## Hf(NH₃)Cl₄* dissociation to Hf(NH₃)Cl₃* + Cl* on the HfN(100) surface exposing both Hf and N
rev-vdW-DF2 results
transition-state Hf–Cl bond length for the bond being broken: 3.49 Å
magnitude of the imaginary vibrational wavenumber at the saddle point, slab kept rigid: 74 1/cm
net atomic Bader charges summed over the adsorbate in the transition state: -1.11 e
ZPVE correction to the forward barrier height: -0.02 eV